When FMoO5V [P1] is calculated with r²SCAN+rVV10, the bulk modulus B_0 is 60 GPa. When AlMn4Nb2Ti [P4/mmm] is calculated with DFT-r2SCAN, the bulk modulus B_0 is 97 GPa.